{"compound": "silicon-substituted tetragonal HfO2 (P42/nmc) with a cation doping level of 12.5% and sequential dopant filling of adjacent cation layers parallel to (100) of the ferroelectric phase", "system": "Hf28Si4O64 cell at its equilibrium lattice parameters", "method": "HSE", "remark": "not checked against measurements; the tetragonal cell is distorted, and is tetragonal only on average", "shortest edge length of the pseudo-cubic unit cell [Å]": 5.059, "pseudocubic lattice parameter bpc, with apc ≤ bpc ≤ cpc [Å]": 5.083, "longest cell edge in the pseudocubic setting [Å]": 5.148}
{"compound": "monoclinic (P21/c) Hf0.5Zr0.5O2 with Ge on 6.25% of the cation sites", "system": "clamped to the polar phase's (111) plane at -1% biaxial strain, in its own lowest orientation, one quasi-random Hf15Zr15Ge2O64 cell", "method": "LDA", "remark": "not checked against measurements; the monoclinic phase is strongly distorted", "shortest edge length of the pseudo-cubic unit cell [Å]": 4.998, "pseudocubic lattice parameter bpc, with apc ≤ bpc ≤ cpc [Å]": 5.106, "longest cell edge in the pseudocubic setting [Å]": 5.306}
{"compound": "antipolar orthorhombic (Pbca) HfO2 with Cd on 9.38% of the cation sites and compensating vacancies on 4.69% of the O sites", "system": "stress-free, one quasi-random Hf29Cd3O61 cell", "method": "r2SCAN+rVV10", "remark": "not checked against measurements", "shortest edge length of the pseudo-cubic unit cell [Å]": 5.023, "pseudocubic lattice parameter bpc, with apc ≤ bpc ≤ cpc [Å]": 5.097, "longest cell edge in the pseudocubic setting [Å]": 5.181}
{"compound": "polar orthorhombic (Pca21) Hf0.5Zr0.5O2 with Ca on 3.12% of the cation sites and compensating vacancies on 1.56% of the O sites", "system": "clamped to the polar phase's (001) plane at -1% biaxial strain, in its own lowest orientation, one quasi-random Zr16Hf15CaO63 cell", "method": "r²SCAN", "remark": "not checked against measurements", "shortest edge length of the pseudo-cubic unit cell [Å]": 5.005, "pseudocubic lattice parameter bpc, with apc ≤ bpc ≤ cpc [Å]": 5.131, "longest cell edge in the pseudocubic setting [Å]": 5.216}
{"compound": "Sn-doped orthorhombic Pbcn HfO2 with 37.5% of cation sites doped", "system": "relaxed lattice parameters and positions (zero stress), one Hf20Sn12O64 SQS, no configurational averaging", "method": "r2SCAN+rVV10", "remark": "not checked against measurements", "shortest edge length of the pseudo-cubic unit cell [Å]": 4.856, "pseudocubic lattice parameter bpc, with apc ≤ bpc ≤ cpc [Å]": 5.202, "longest cell edge in the pseudocubic setting [Å]": 5.708}
{"compound": "monoclinic Hf0.5Zr0.5O2, space group P21/c, doped with yttrium (6.25% of cation sites) and containing 1.56% compensating oxygen vacancies", "system": "in-plane lattice fixed to the polar phase's (111) plane at +2% biaxial strain, most stable orientation of this phase, one Hf15Zr15Y2O63 special quasirandom structure", "method": "r2SCAN+rVV10", "remark": "not checked against measurements", "shortest edge length of the pseudo-cubic unit cell [Å]": 4.985, "pseudocubic lattice parameter bpc, with apc ≤ bpc ≤ cpc [Å]": 5.135, "longest cell edge in the pseudocubic setting [Å]": 5.327}
{"compound": "tetragonal (P42/nmc) ZrO2 with La on 6.25% of the cation sites and V on 6.25% of the cation sites", "system": "stress-free, one quasi-random Zr28La2V2O64 cell", "method": "HSE", "remark": "not checked against measurements; the tetragonal cell is distorted, and is tetragonal only on average", "shortest edge length of the pseudo-cubic unit cell [Å]": 5.110, "pseudocubic lattice parameter bpc, with apc ≤ bpc ≤ cpc [Å]": 5.140, "longest cell edge in the pseudocubic setting [Å]": 5.229}
{"compound": "Al/Ta co-substituted HfO2 (monoclinic, P21/c) with cation fractions of 12.5% and 12.5%, respectively", "system": "relaxed lattice parameters and positions (zero stress), one Hf24Al4Ta4O64 SQS, no configurational averaging", "method": "r²SCAN", "remark": "not checked against measurements", "shortest edge length of the pseudo-cubic unit cell [Å]": 5.054, "pseudocubic lattice parameter bpc, with apc ≤ bpc ≤ cpc [Å]": 5.070, "longest cell edge in the pseudocubic setting [Å]": 5.292}
{"compound": "monoclinic ZrO2, space group P21/c, doped with erbium (12.5% of cation sites) and containing 3.12% compensating oxygen vacancies", "system": "relaxed lattice parameters and positions (zero stress), one Zr28Er4O62 SQS, no configurational averaging", "method": "r²SCAN", "remark": "not checked against measurements", "shortest edge length of the pseudo-cubic unit cell [Å]": 5.194, "pseudocubic lattice parameter bpc, with apc ≤ bpc ≤ cpc [Å]": 5.238, "longest cell edge in the pseudocubic setting [Å]": 5.352}
{"compound": "P42/nmc HfO2 containing 3.12 cation% Sn and non-compensating O vacancies on 3.12% of the O sublattice", "system": "relaxed lattice parameters and positions (zero stress), one Hf31SnO62 SQS, no configurational averaging", "method": "r2SCAN+rVV10", "remark": "not checked against measurements", "shortest edge length of the pseudo-cubic unit cell [Å]": 5.050, "pseudocubic lattice parameter bpc, with apc ≤ bpc ≤ cpc [Å]": 5.054, "longest cell edge in the pseudocubic setting [Å]": 5.184}
{"compound": "polar orthorhombic HfO2 with Si substituting for 6.25% of the cations", "system": "in-plane lattice fixed to the polar phase's (001) plane at -1% biaxial strain, most stable orientation of this phase, one Hf30Si2O64 special quasirandom structure", "method": "r2SCAN+rVV10", "remark": "not checked against measurements", "shortest edge length of the pseudo-cubic unit cell [Å]": 4.938, "pseudocubic lattice parameter bpc, with apc ≤ bpc ≤ cpc [Å]": 5.046, "longest cell edge in the pseudocubic setting [Å]": 5.217}
{"compound": "monoclinic HfO2, space group P21/c, doped with magnesium (6.25% of cation sites) and containing 3.12% compensating oxygen vacancies", "system": "in-plane lattice fixed to the polar phase's (001) plane at +2% biaxial strain, most stable orientation of this phase, one Hf30Mg2O62 special quasirandom structure", "method": "LDA", "remark": "not checked against measurements", "shortest edge length of the pseudo-cubic unit cell [Å]": 5.063, "pseudocubic lattice parameter bpc, with apc ≤ bpc ≤ cpc [Å]": 5.082, "longest cell edge in the pseudocubic setting [Å]": 5.259}
{"compound": "monoclinic (P21/c) HfO2", "system": "clamped to the polar phase's (001) plane at -1% biaxial strain, in its own lowest orientation", "method": "GGA-PBEsol", "remark": "not checked against measurements", "shortest edge length of the pseudo-cubic unit cell [Å]": 4.968, "pseudocubic lattice parameter bpc, with apc ≤ bpc ≤ cpc [Å]": 5.176, "longest cell edge in the pseudocubic setting [Å]": 5.301}
{"compound": "antipolar orthorhombic (Pbca) ZrO2 with Al on 18.8% of the cation sites and compensating vacancies on 4.69% of the O sites", "system": "stress-free, one quasi-random Zr26Al6O61 cell", "method": "GGA-PBEsol", "remark": "not checked against measurements", "shortest edge length of the pseudo-cubic unit cell [Å]": 4.992, "pseudocubic lattice parameter bpc, with apc ≤ bpc ≤ cpc [Å]": 5.027, "longest cell edge in the pseudocubic setting [Å]": 5.155}
{"compound": "antipolar orthorhombic (Pbca) Hf0.5Zr0.5O2", "system": "clamped to the polar phase's (001) plane at -1% biaxial strain, in its own lowest orientation, one quasi-random Hf16Zr16O64 cell", "method": "GGA-PBEsol", "remark": "not checked against measurements", "shortest edge length of the pseudo-cubic unit cell [Å]": 4.984, "pseudocubic lattice parameter bpc, with apc ≤ bpc ≤ cpc [Å]": 5.082, "longest cell edge in the pseudocubic setting [Å]": 5.190}
{"compound": "Sr:HfO2 in the antipolar Pbca phase, 3.12 cation% Sr, with compensating V_O on 1.56% of O sites", "system": "in-plane lattice fixed to the polar phase's (001) plane at +3% biaxial strain, most stable orientation of this phase, one Hf31SrO63 special quasirandom structure", "method": "LDA", "remark": "not checked against measurements", "shortest edge length of the pseudo-cubic unit cell [Å]": 4.842, "pseudocubic lattice parameter bpc, with apc ≤ bpc ≤ cpc [Å]": 5.132, "longest cell edge in the pseudocubic setting [Å]": 5.349}
{"compound": "P42/nmc-phase ZrO2 whose cation sites are 6.25% Al and whose O sites are 1.56% vacant, the vacancies compensating the dopant", "system": "in-plane lattice fixed to the polar phase's (001) plane at 0% biaxial strain, most stable orientation of this phase, one Zr30Al2O63 special quasirandom structure", "method": "r2SCAN+rVV10", "remark": "not checked against measurements", "shortest edge length of the pseudo-cubic unit cell [Å]": 5.044, "pseudocubic lattice parameter bpc, with apc ≤ bpc ≤ cpc [Å]": 5.065, "longest cell edge in the pseudocubic setting [Å]": 5.257}
{"compound": "polar Pca2₁ ZrO2 containing Sc on 6.25% of cation sites together with compensating O-site vacancies on 1.56% of O sites", "system": "in-plane lattice fixed to the polar phase's (111) plane at +3% biaxial strain, most stable orientation of this phase, one Zr30Sc2O63 special quasirandom structure", "method": "GGA-PBEsol", "remark": "not checked against measurements; the best-oriented polar phase is strongly distorted", "shortest edge length of the pseudo-cubic unit cell [Å]": 5.109, "pseudocubic lattice parameter bpc, with apc ≤ bpc ≤ cpc [Å]": 5.127, "longest cell edge in the pseudocubic setting [Å]": 5.306}
{"compound": "P42/nmc-phase HfO2 whose cation sites are 6.25% Y and whose O sites are 1.56% vacant, the vacancies compensating the dopant", "system": "in-plane lattice fixed to the polar phase's (001) plane at -1% biaxial strain, most stable orientation of this phase, one Hf30Y2O63 special quasirandom structure", "method": "r2SCAN+rVV10", "remark": "not checked against measurements", "shortest edge length of the pseudo-cubic unit cell [Å]": 4.984, "pseudocubic lattice parameter bpc, with apc ≤ bpc ≤ cpc [Å]": 5.089, "longest cell edge in the pseudocubic setting [Å]": 5.192}
{"compound": "(Y, Ta)-codoped t-ZrO2 (P42/nmc) with dopants on 12.5% and 12.5% of cation sites, respectively", "system": "relaxed lattice parameters and positions (zero stress), one Zr24Y4Ta4O64 SQS, no configurational averaging", "method": "GGA-PBEsol", "remark": "not checked against measurements", "shortest edge length of the pseudo-cubic unit cell [Å]": 5.096, "pseudocubic lattice parameter bpc, with apc ≤ bpc ≤ cpc [Å]": 5.111, "longest cell edge in the pseudocubic setting [Å]": 5.174}
{"compound": "HfO2 (Pbcn, No. 60) with Sn substituting on 6.25% of the cation sites plus uncompensated vacancies on 1.56% of the O sublattice", "system": "relaxed lattice parameters and positions (zero stress), one Hf30Sn2O63 SQS, no configurational averaging", "method": "r²SCAN", "remark": "not checked against measurements", "shortest edge length of the pseudo-cubic unit cell [Å]": 4.902, "pseudocubic lattice parameter bpc, with apc ≤ bpc ≤ cpc [Å]": 5.220, "longest cell edge in the pseudocubic setting [Å]": 5.733}
{"compound": "monoclinic (P21/c) Hf0.5Zr0.5O2 with Y on 6.25% of the cation sites and F on 3.12% of the anion sites", "system": "stress-free, one quasi-random Hf15Zr15Y2O62F2 cell", "method": "r²SCAN", "remark": "not checked against measurements", "shortest edge length of the pseudo-cubic unit cell [Å]": 5.164, "pseudocubic lattice parameter bpc, with apc ≤ bpc ≤ cpc [Å]": 5.215, "longest cell edge in the pseudocubic setting [Å]": 5.333}
{"compound": "monoclinic Hf0.5Zr0.5O2, space group P21/c, doped with zinc (9.38% of cation sites) and containing 4.69% compensating oxygen vacancies", "system": "relaxed lattice parameters and positions (zero stress), one Zr15Hf14Zn3O61 SQS, no configurational averaging", "method": "GGA-PBEsol", "remark": "not checked against measurements", "shortest edge length of the pseudo-cubic unit cell [Å]": 5.134, "pseudocubic lattice parameter bpc, with apc ≤ bpc ≤ cpc [Å]": 5.153, "longest cell edge in the pseudocubic setting [Å]": 5.292}
{"compound": "polar orthorhombic HfO2 with Ce substituting for 6.25% of the cations", "system": "in-plane lattice fixed to the polar phase's (001) plane at 0% biaxial strain, most stable orientation of this phase, one Hf30Ce2O64 special quasirandom structure", "method": "r2SCAN+rVV10", "remark": "not checked against measurements", "shortest edge length of the pseudo-cubic unit cell [Å]": 5.046, "pseudocubic lattice parameter bpc, with apc ≤ bpc ≤ cpc [Å]": 5.073, "longest cell edge in the pseudocubic setting [Å]": 5.252}